{"compound": "reactant adduct in the vapor-phase protolysis step NbCl₅ + HCOOH → Nb(HCOO)Cl₄ + HCl", "system": "singlet", "method": "PW6B95-D3(BJ)//ωB97X-D3(BJ)", "remark": "not checked against measurements", "298 K enthalpy referenced to the isolated reactants [kJ mol⁻¹]": -72.0}
{"compound": "reaction Ir(cod)(Cp)* → Ir(cyclo[CCHCHCHCH])(cod)* + H* on Ir(111)", "system": "cod: 1,5-cyclooctadiene", "method": "harmonic transition-state theory on r2SCAN+rVV10//rev-vdW-DF2", "remark": "the same calculation in rev-vdW-DF2 missed its lab check on barriers; the barrier may be too low, as DFT didn't follow the whole path", "log10 of the forward rate coefficient in s⁻¹ at 200 °C": 13.0, "log10 of the forward rate coefficient in s⁻¹ at 300 °C": 12.9, "log10 of the forward rate coefficient in s⁻¹ at 400 °C": 12.9, "300 °C reverse rate constant per site at unit coverages, log10(k/s⁻¹)": -14.2, "log10 of the reaction probability per incident gas molecule at 300 °C": 0.0}
{"compound": "hexagonal Ru", "space_group": "P6₃/mmc", "system": "free-standing (0001) nanofilm (thickness 2.99 nm), 14 atomic layers", "method": "PBEsol + non-self-consistent spin-orbit coupling on rescaled r2SCAN geometries", "DOS at E_F [states/(eV atom)]": 0.919}
{"compound": "the gas-phase ion-pair formation e⁻ + AlCl(OtBu) → AlCl⁻ + OtBu⁺ (rearranged) + e⁻", "method": "CCSD(T)//ωB97X-D3(BJ)", "remark": "not checked against measurements", "thermochemical threshold at 0 K [eV]": 8.74}
{"compound": "Nb substituting for Ti at the 180° domain wall on (110) in tetragonal PbTiO₃", "system": "with a and b clamped to SrTiO3, charge +1, defect at (0.5, 0.5, 0.5) of the non-polar parent's cell, one defect per 91 Å² of wall", "method": "r2SCAN+rVV10", "remark": "not checked against measurements; uncorrected for its images' field, which can attract the wall", "E_b (wall step through the defect, easier direction) [eV]": 0.299, "migration barrier for the domain-wall step through the defect, harder direction [eV]": 0.301, "overall activation energy for the domain wall to cross the defect, easier direction [eV]": 0.398, "ΔE_barrier for the DW to pass the defect, overall, harder direction [eV]": 0.399}
{"compound": "amorphous InGaO_x (In/Ga = 1/5)", "system": "Ga atom (bonded to 4 O; 3.86 Å from the defect) at an O vacancy holding one H (charge -1; as H on metal; the missing O was bonded to 3 Ga; nearest metals Ga at 1.8 Å, Ga at 1.9 Å, Ga at 2.2 Å, Ga at 3.3 Å and Ga at 3.9 Å)", "method": "LAK on r2SCAN geometries", "remark": "such values missed their lab check; a learned potential made the glass; metals trap two of the electrons, and in HSE06 such forms are almost never as stable as charge +1", "nuclear quadrupole coupling constant C_Q of ⁷¹Ga [MHz]": -14.8}
{"compound": "an isolated pair of neutral K and Sn atoms", "system": "lowest electronic state found, classical scattering by the repulsive part of the potential, by centre-of-mass energy", "method": "scalar-relativistic PBE0", "remark": "not checked against measurements", "transport cross section at 100 eV [Å²]": 4.68, "transport cross section at 300 eV [Å²]": 2.73, "transport cross section at 1000 eV [Å²]": 1.40, "transport cross section at 3000 eV [Å²]": 0.692}
{"compound": "CH₃-functionalized α-cristobalite SiO₂(101) with 4.9 Si–CH₃ sites/nm²", "system": "surface Si atom (bonded to 3 O, and to O of the adsorbate; 2.3 Å below the adsorbate-free surface's top heavy atom) beside reacted O3 (turned into CH3O3 (with CH3 from the slab, on Si)), coverage 0.61 per nm²", "method": "PBEsol ΔSCF on r2SCAN+rVV10 geometries", "remark": "its lab check passed, but had no case like this; other products may be lower", "binding energy E_b of the silicon 2p3/2 level with respect to the vacuum level of the surface without adsorbates (calibrated to one measured line) [eV]": 107.43, "E_B(Si 2p3/2) − E_B(substrate Si 2p3/2) [eV]": 0.21}
{"compound": "iPrOH adsorbed on Si(100)-(2×1), with one Cl on each dimer atom", "system": "coverage 0.85 per nm², intact", "method": "r2SCAN+rVV10", "min. nonbonded d(H···Cl), H in adsorbate, Cl in surface [Å]": 2.82}
{"compound": "freestanding ZrO₂ membrane with (110) faces and 4 cation layers, derived from the tetragonal P42/nmc polymorph", "system": "indexed on a 3.6 × 3.6 × 5.2 Å cell, with 2 × (O replaced by 2 F) on each face per 26 Å² cell", "method": "one-shot HSE06 on r2SCAN+rVV10 orbitals and geometries", "remark": "not checked against measurements; the film left that phase as it relaxed, and what it became depends on the search; the bare film was held to its symmetry", "reaction energy relative to the bare film per O replaced by 2 F, consuming HF and releasing H₂O (negative if favorable) [eV]": -2.938}
{"compound": "bare Mo(110) surface", "system": "ordered monolayer of the thiol C6H5F9S (R-SH → RS* + ½ H2, R = 1H,1H,2H,2H-perfluorohexyl), 2.38 molecules per nm², 1 per cell", "method": "optB88-vdW on rev-vdW-DF2 geometries", "remark": "not checked against measurements; noisy by about 0.05 eV", "work function of the unfunctionalized surface [eV]": 4.85}
{"compound": "gas-phase dissociative electron attachment e⁻ + ZnEt(OMe) → Zn(OMe) + C2H5⁻", "method": "ωB97M-V//ωB97X-D3(BJ)", "remark": "not checked against measurements", "thermochemical threshold at 0 K [eV]": 3.21}